First-principles data

DFT-HSE06 predicts that Ag in an interstitial position in a-HfSiO<sub>4</sub> (averaged over sites) (remark: this method failed its lab check; a learned potential made the glass) has a (1+/0) level relative to the valence band maximum of 4.71 eV, a (1+/0) level's depth below the conduction band minimum of 1.23 eV, a (0/1-) level relative to the valence band maximum of 4.25 eV, a (0/1-) level's depth below the conduction band minimum of 1.69 eV, a (1+/1-) level relative to the valence band maximum of 4.48 eV and a (1+/1-) level's depth below the conduction band minimum of 1.46 eV.

HSE06 with spin–orbit coupling gives electrons in Sr2SnS3F2 (Pnma) a Seebeck coefficient at 300 K and a carrier concentration of 1e+18 cm⁻³ of -453 μV K⁻¹, a Seebeck coefficient at 300 K and a carrier concentration of 1e+19 cm⁻³ of -260 μV K⁻¹, a Seebeck coefficient at 300 K and a carrier concentration of 1e+20 cm⁻³ of -105 μV K⁻¹ and a Seebeck coefficient at 300 K and a carrier concentration of 1e+21 cm⁻³ of -25 μV K⁻¹.

DFT-r2SCAN gives AlNi<sub>2</sub>SbZr<sub>2</sub> (No. 122) a m<sub>pol</sub> (holes) of 1.4 m₀.

DFT-r2SCAN predicts that Ni<sub>6</sub>TiZr<sub>5</sub> (No. 12) has a 4d-projected local density of states at the Fermi level per eV per zirconium atom of 0.89, a 3d-projected local density of states at the Fermi level per eV per titanium atom of 0.85 and a 3d-projected local density of states at the Fermi level per eV per nickel atom of 0.37.

r2SCAN+U gives Ba<sub>3</sub>Ir<sub>2</sub>NiO<sub>9</sub> (No. 194) a Ni-site V<sub>zz</sub> of -0.06 ×10²¹ V/m², a magnitude of C<sub>Q</sub>(Ni) of 0.245 MHz, a position of the highest-frequency peak in the nickel NQR spectrum of 0.123 MHz, an Ir-site V<sub>zz</sub> of -4.41 ×10²¹ V/m² and a quadrupole asymmetry parameter for iridium of 0.00.

r2SCAN+rVV10 with HSE06 band edges gives a film of Pnma SrCaSn (100) on Cmcm thallium iodide (010) a band offset CBM(SrCaSn) − CBM(TlI) of 0.02 eV.

GW (G0W0@r2SCAN) predicts that O<sub>4</sub>SiZn<sub>2</sub> (No. 122) has a theoretical lowest direct bandgap of 5.89 eV, a renormalisation factor Z at the valence-band maximum of 0.79, a renormalisation factor Z at the conduction-band minimum of 0.85, a bandgap calculated with spin–orbit coupling (SOC) of 5.84 eV and a theoretical smallest direct gap including spin–orbit coupling (SOC) of 5.89 eV. Measurements on O4SiZn2 (willemite, R-3) find a band gap of 5.4 eV.

r2SCAN with HSE06 band edges gives Re on Ti's site in rutile TiO2 (P42/mnm) (in the growth that favours it most) a defect formation energy E^f for a mid-gap Fermi level of -0.97 eV.

DFT-r2SCAN gives KVP2S7 (C2) a K rms displacement from equilibrium along a, ⟨u_a²⟩^(1/2), at 298 K of 0.234 angstrom, an rms displacement of K along the b axis at 298 K of 0.336 angstrom, an rms thermal displacement of K atoms parallel to c at 298 K of 0.215 angstrom, a V rms displacement from equilibrium along a, ⟨u_a²⟩^(1/2), at 298 K of 0.109 angstrom, an rms displacement of V along the b axis at 298 K of 0.115 angstrom and an rms thermal displacement of V atoms parallel to c at 298 K of 0.136 angstrom.

r2SCAN+rVV10 shifted to the HSE06 gap predicts that C<sub>17</sub>H<sub>8</sub>F<sub>3</sub>N<sub>5</sub> (No. 2) has a n(589 nm) of 1.26.

r2SCAN with HSE06 band edges gives the point defect As_W in orthorhombic NaW2O9As (P2_12_12_1, No. 19) (lattice site 4a (0.11 0.11 0.65), growth environment most favourable for its incorporation) (remark: further charges may be stable) a defect formation energy E^f for a mid-gap Fermi level of 1.99 eV.

r2SCAN with HSE06 band edges predicts that a Cu-on-Al antisite defect in 2H-AlCuO<sub>2</sub> (under the most favorable growth conditions for the defect) has a defect formation energy E^f for a mid-gap Fermi level of 0.14 eV.